Simulation summary

## MgZr2Au3, (101) film, about 12 Å thick ({301} on the underlying tetragonal axes)
HISS results
E_vac − EF: 3.9 eV

## ZrAu2Al [P63/mmc], (10-10) surface, 3.8 Å film
MS-B86bl results
N(E) within ~0.2 eV of EF: 1.124 states/eV per atom

## NbRhNi intermetallic [#38], Ti_Nb (next to 2 Nb, 4 Ni and 6 Rh), 8.33% Ti-doped
r²SCAN+rVV10 results
N(E) within ~0.4 eV of EF: 0.656 states/eV per atom

## ordered Ge₁.₅Si₃.₅C [#156], neutral Ge_Si (site 1 of 7), 36-atom host supercell, chemical potentials taken from the elemental phases
SevenNet-0 (machine-learned potential) results
formation enthalpy: 0.0 eV

## cesium zinc arsenide CsZnAs [#187], (11-20) facet, slab thickness = 8.4 Å
HSE06 hybrid DFT results
mean nearest-neighbour distance: 2.743 angstrom
separation of the film's two opposite outermost atomic planes: 7.689 angstrom
shortest nearest-neighbor distance: 2.303 angstrom

## MoSi2-type PdTi₂ [#139], Rh_Pd, site fraction 1/9
r2SCAN meta-GGA results
a: 3.099 angstrom
length of lattice vector c: 9.898 angstrom
average bond length at the dopant site (8 nearest neighbors): 2.707 angstrom
change in average atomic volume: -0.532 %

## scandium chromium oxide ScCrO₄ [#63]
HSE06 hybrid DFT results
N(E) within ~0.4 eV of EF: 0.001 states/eV per atom
maximum atom-resolved spin moment: 0.815 Bohr magnetons

## ordered Mg₀.₂Cd₀.₄Zn₀.₄S (010) surface [#8], slab thickness = 7.9 Å
DFT (PBEsol) results
IP: 6.1 eV

## Mo3Al2C [P4132], Hg substituting for Al, 1 in 8
optB86b-vdW results
remark: doubtful: it includes the strain energy of another functional's geometry
energy of substitution: 1.0 eV

## Ru4Rh5 [I4/mmm], (100) surface, 8.0 Å film
r2SCAN meta-GGA results
N(E) within ~0.2 eV of EF: 1.203 states/eV per atom

## MoPt₃Cu₂ intermetallic [#123]
rev-vdW-DF2 results
N(E) within ~0.4 eV of EF: 0.672 states/eV per atom

## Zr3TaSe8 [R-3m], sheet, 1 layer
rVV10 results
cleaving energy: 0.4 J/m²

## MgVSiO5 [Cc], neutral Si-on-V antisite, 32-atom cell
vdW-DF-cx results
net spin magnetisation per cell: 3 Bohr magnetons
maximum atom-resolved spin moment: 0.962 Bohr magnetons

## Zn2GeO4 [R-3], Sb substituting for Ge, 1 in 6
OFR2 results
calculated width of the largest electronic gap close to EF: 1.588 eV
calculated energy gap between occupied and unoccupied states: 0.000 eV
measured: undoped Zn2GeO4 (willemite, R-3): band gap = 4.6 eV

## BiGdSO₂ [#8]
MACE-MPA-0 (machine-learned potential) results
Voigt–Reuss–Hill shear modulus: 19.14 GPa
Young's modulus E in the Hill approximation: 51.75 GPa
ω_max(Γ) of the simulation cell: 474.6 cm^-1
νH: 0.352
isotropic aggregate VP: 3.500 km s⁻¹
transverse wave speed cT in a polycrystalline solid: 1.672 km s⁻¹

## Zr₃Co₂PdAl₃ intermetallic [#189], (10-10) facet, slab thickness = 12.0 Å
HSE06 hybrid DFT results
N(E) within ~0.2 eV of EF: 0.590 states/eV per atom

## Hf5TaC2 [P3m1]
r²SCAN+SOC results
N(E) within ~0.4 eV of EF: 0.705 states/eV per atom

## lanthanum pyrosilicate [#1], Se_O (site 1 of 14), site fraction 1/28
DFT (PBEsol) results
remark: doubtful: the cell isn't fully relaxed
energy of substitution: 4.3 eV

## barium hafnium sulfide [#63]
HSE06 hybrid DFT results
remark: doubtful: it includes the strain energy of another functional's geometry
enthalpy of formation: -1.9 eV per atom

## ordered In₀.₅Ga₀.₅S₀.₅Te₀.₅ [#164], two-dimensional (2D) nanosheet, 3-layer
OFR2 results
remark: doubtful
IP: 5.0 eV

## scandium niobium silicide ScNb₂Si₂ [#127], (100) facet, slab thickness = 6.9 Å
BEEF-vdW results
remark: doubtful: it includes the strain energy of another functional's geometry
surface energy per unit area: 2.6 J/m²

## distrontium silicate (010) surface [#11], slab thickness = 14.2 Å
SCAN+rVV10 results
IP: 5.8 eV

## NiCu₂Sn₄ intermetallic [#12], (001) facet, slab thickness = 10.3 Å
HSE06 hybrid DFT results
N(E) within ~0.2 eV of EF: 0.301 states/eV per atom

## ZnCdCaNAs [#11]
PET-MAD-S 1.6 (machine-learned potential) results
ω_max(Γ) of the simulation cell: 602.6 cm^-1

## Si3C [R3], neutral C vacancy (site 1 of 3), 48-atom cell
r2SCAN meta-GGA results
calculated width of the largest electronic gap close to EF: 0.374 eV
calculated energy gap between occupied and unoccupied states: 0.000 eV

## Au4InSn5 [C2/m], Li substituting for Au (next to 2 In and 4 Sn), 1 in 20
r2SCAN meta-GGA results
N(E) within ~0.4 eV of EF: 0.365 states/eV per atom

## cadmium zinc oxide Cd₃Zn₄O₇ [#8], Mg_Zn (site 1 of 4), site fraction 1/12
HSE06 hybrid DFT results
remark: doubtful: it includes the strain energy of another functional's geometry
energy of substitution: -2.4 eV

## BaRhAl₆ intermetallic [#123], neutral Va_Rh, cell size N_atoms = 32
r2SCAN meta-GGA results
N(E) within ~0.4 eV of EF: 0.342 states/eV per atom

## NbVC [C2/m], neutral V-on-Nb antisite, 36-atom cell
r2SCAN meta-GGA results
N(E) within ~0.4 eV of EF: 0.541 states/eV per atom

## Ga₅InAs₄Sb₂ [#156]
r2SCAN meta-GGA results
a: 4.174 angstrom
length of lattice vector c: 20.48 angstrom

## magnesium hafnium nitride MgHfN₂ [#141], Au_Mg, site fraction 1/8
TPSS results
remark: doubtful: it includes the strain energy of another functional's geometry
energy of substitution: 5.5 eV

## PtCaSiGe₂ (100) surface [#107], slab thickness = 8.7 Å
HSE06 hybrid DFT results
remark: doubtful
N(E) within ~0.2 eV of EF: 0.288 states/eV per atom